AlH(CH3)(ads) → AlH(ads) + CH3(ads) on mixed-terminated (Al/Ir) IrAl(110) / harmonic transition-state theory on rev-vdW-DF2 (remark: this method missed its lab check on barriers; a bond is so stretched that an adsorbate may be little more than its pieces; the barrier may be far too high, as the path may not begin at the reactant's lowest pose; an earlier saddle may be higher) / log10 of the forward rate constant in s⁻¹ (200 °C): -3.4 / log10 of the forward rate constant in s⁻¹ (300 °C): -0.8 / log10 of the forward rate constant in s⁻¹ (400 °C): 1.0
gas-phase ligand exchange between CuI and SiH2Cl2 to form CuCl and SiH2ClI / ωB97M-V//ωB97X-D3(BJ) (remark: not checked against measurements) / reaction enthalpy at 298 K: 59.9 kJ/mol / Gibbs energy of reaction at 100 °C and 1 bar: 57.2 kJ/mol / Gibbs energy of reaction at 200 °C and 1 bar: 56.5 kJ/mol / Gibbs energy of reaction at 300 °C and 1 bar: 55.8 kJ/mol / Gibbs energy of reaction at 400 °C and 1 bar: 55.1 kJ/mol
H-covered Si(111) surface, apart from the reacting sites, reaction SiHCl3(g) → SiCl3* + H* (dissociative adsorption) at two neighbouring top atoms (bare Si and bare Si), 1.15 nm² cell / transition-state theory on HSE06-D3(BJ)//r²SCAN+rVV10 (remark: r2SCAN+rVV10 missed its lab check on barriers) / log10 of the rate constant of crossing the barrier in s⁻¹ (from the adsorbed state, 800 °C): 11.7 / log10 of the rate constant of crossing the barrier in s⁻¹ (from the adsorbed state, 1000 °C): 11.8
dissociation of gaseous SiCl2(OSiH3) into SiCl2 and SiH3O / r²SCAN-D4//ωB97X-D3(BJ) (remark: not checked against measurements) / bond dissociation energy at 0 K: 3.89 eV
bare NiSi(010), in the setting Pnma, whose b is the shortest axis, surface Ni atom (bonded to 4 Si, and to Cl of the adsorbate; 0.2 Å above the adsorbate-free surface's top heavy atom; one of 2 alike) beside intact adsorbed SiH2Cl2, coverage 0.89 per nm² / r²SCAN on r²SCAN+rVV10 geometries (remark: the thin slab distorts; the surface is metastable, as it has a lower form; at best metastable, as a reacted form is lower) / Bader charge of Ni (ground state): -0.31 e / Bader charge of Ni (with the core hole, counting its charge): 0.05 e / range of the initial-state Ni 2p3/2 shifts over the like atoms (highest less lowest): 0.08 eV
palladium silicide [P-62m], silicon vacancy (V(Si)) / RPBE (remark: the same calculation in r2SCAN missed its lab check on diffusion in compounds; the crystal distorts easily, so it may depend on the cell) / effective formation energy (stoichiometric crystal at 300 °C): 1.32 eV
16-formula-unit anatase TiO2 cell containing 1 Ta_Ti and 1 N_O, lowest arrangement found, stress-free, space group Pm / r²SCAN+rVV10 (remark: not checked against measurements) / mean bond length of Ti: 1.948 Å / shortest bond of Ti: 1.889 Å / effective coordination number of Ti: 5.9 / largest displacement of Ti from its ideal site: 0.08 Å / mean bond length of Ta: 1.981 Å / shortest bond of Ta: 1.932 Å
SiH3OC(CH3)(CHC(CH3)(O)) adsorbed on Si-terminated NiSi2(111) / detailed balance with unit sticking on optB88-vdW//rev-vdW-DF2 (remark: the same calculation in rev-vdW-DF2 missed its lab check on binding energies; a lower, chelated state may have been missed) / log10 of the desorption rate constant in s⁻¹ (200 °C): -1.0 / log10 of the desorption rate constant in s⁻¹ (300 °C): 2.5 / log10 of the desorption rate constant in s⁻¹ (400 °C): 4.9
the aqueous oxidation of the Ge-H bond of Ge(SiH3)(OH)2-H (a cluster model of SiGe) by HO2⁻, 3 further explicit waters, etchant at 1 mol/L, an alternative to the lowest path found, multistep oxidation / LC-ωPBE-D3(BJ)/SMD//B3LYP-D4 (remark: this method missed its lab check; ωB97M-V's barriers for Ge and SiGe are far above those from measured etch rates) / Gibbs energy barrier at 25 °C (largest rise from the reactants or any minimum reached first): 130.8 kJ/mol
clean W(110), surface W atom (bonded to 10 W, and to Mo of the adsorbate; level with the adsorbate-free surface's top heavy atom) beside reacted MoF6 (split into F4Mo (on W) and 2 × F (on W)), coverage 0.88 per nm² / r²SCAN on r²SCAN+rVV10 geometries (remark: other products may be lower) / Bader charge of W (ground state): 0.05 e / Bader charge of W (with the core hole, counting its charge): -0.57 e
zinc blende Al0.67Sc0.33N with Si on 18.8% of the cation sites and compensating vacancies on 6.25% of the cation sites, stress-free, one quasi-random Al20Sc16Si9N48 cell / r²SCAN+rVV10 (remark: not checked against measurements) / energy relative to the wurtzite phase: 91.2 meV per formula unit
H-free amorphous silicon oxycarbide with 9 at.% C (Si42C10O64 model), one H2O molecule / r²SCAN on r²SCAN+rVV10 geometries (remark: not checked against measurements; the glass is a bond-switching model; for the intact gas, which may also react with the glass; in some cells the gas only turns or shifts at the saddle, or the top is approximate, as no saddle converged) / barrier to permeation (highest point of the easiest path through the glass, relative to the free gas, median over 5 cells): 0.18 eV / barrier to diffusion (highest point of the easiest path through the glass, relative to the lowest site, median over 5 cells): 0.85 eV